DFT results

Ag1 Br4 Cu1 (C2/c, #15)
functional: HSE
sizes of the largest moments within atomic spheres (Cu): 0.56 μB
sizes of the largest moments within atomic spheres (Ag): 0.29 μB
sizes of the largest moments within atomic spheres (Br): 0.20 μB

Ag1 B1 Cl1 F4 (P4/nmm, #129)
functional: HSE
sizes of the largest moments within atomic spheres (Ag): 0.39 μB